Computed values

HSE06 gives Ir in an interstitial position in beta-silicon nitride [P63/m, no. 176] (charge +2, spin 1/2, about Ci symmetry, nucleus: N with 3 Si at 1.78 to 1.80 Å and 1 Ir at 2.26 Å, 2.26 Å from the atom with the most spin, mean of 2 alike) a principal ¹⁴N hyperfine value (smallest in size) of 1.38 MHz, a principal ¹⁴N hyperfine value (middle in size) of 1.43 MHz, a principal ¹⁴N hyperfine value (largest in size) of 2.37 MHz and a core-polarization part of the isotropic ¹⁴N hyperfine coupling of 0.05 MHz. r²SCAN on HSE06 geometries gives substitutional Ti on the Ga site in gallium arsenide (charge -1, spin 1, about Td symmetry, nucleus: As with 4 Ga at 2.44 to 2.45 Å, 6.21 Å from the atom with the most spin, mean of 12 alike) (remark: the isotropic part lacks core polarization; in a test radical the isotropic part was over 25% off the all-electron value) an isotropic ⁷⁵As hyperfine coupling a of 3.14 MHz and an axial ⁷⁵As hyperfine coupling b (A∥ = a + 2b) of 0.28 MHz. GGA-PBEsol gives K in an interstitial position in C-type yttria (in the lowest-energy configuration along its migration path) (remark: not checked against measurements) a relaxation volume (charge +1, Fermi level at the valence band top) of 13.4 Å³ and a relaxation volume (charge +1, Fermi level at the conduction band bottom) of 17.5 Å³. r²SCAN predicts that an O atom (bonded to 4 In at 2.05 to 2.47 Å) (the higher in coupling of 2 such) in amorphous ternary oxide containing indium and zinc in a mole ratio of 5 to 1 (quenched, defect-free, sample ID 7) (remark: such values missed their lab check; a learned potential made the glass) has a quadrupole coupling C_Q of ¹⁷O of -3.29 MHz and a field-gradient asymmetry η of 0.75. r²SCAN with HSE06 band edges predicts that substitutional vanadium on the Ta site in ferroelectric lithium tantalate (remark: the carriers may be the host's own; a charge may not be stable; this method missed its lab check) has a highest stable charge of 4 e. HSE06 gives substitutional In on the Si site in 4H-silicon carbide (4H polytype, charge 0, spin 1/2, on the hexagonal site of Si, about C1 symmetry, nucleus: C with 4 Si at 1.88 to 1.89 Å, 6.39 Å from the atom with the most spin) a principal ¹³C hyperfine value (smallest in size) of -0.98 MHz, a principal ¹³C hyperfine value (middle in size) of -1.07 MHz, a principal ¹³C hyperfine value (largest in size) of 26.0 MHz and a core-polarization part of the isotropic ¹³C hyperfine coupling of -10.3 MHz. GGA-PBEsol predicts that Sr-doped polar orthorhombic Hf0.5Zr0.5O2 (Pca2₁) with Sr on 3.12% of cation sites and charge-compensating vacancies on 1.56% of O sites (Zr16Hf15SrO63 SQS (one configuration), (111) film strained biaxially by -1%, collective polarization reversal, o-t-o path) (remark: not checked against measurements) has a switching barrier of 57.2 meV per formula unit, an energy of the reversed state relative to the start, with the dopants left in place of 32.2 meV per formula unit and a spontaneous polarization (half the charge switched along c) of 51.2 μC/cm². r²SCAN predicts that an O atom (bonded to 2 In and 1 Ga; 3.99 Å from the defect) at interstitial H (charge +1; as a hydroxyl; nearest metals Ga at 2.4 Å, In at 2.6 Å, Ga at 2.7 Å, Ga at 2.7 Å and In at 3.2 Å) in a-InGaZnO (In:Ga:Zn = 3:2:1) (remark: such values missed their lab check; a learned potential made the glass; the sign means little, as η is near 1) has a quadrupole coupling C_Q of ¹⁷O of 5.14 MHz and a field-gradient asymmetry η of 0.94.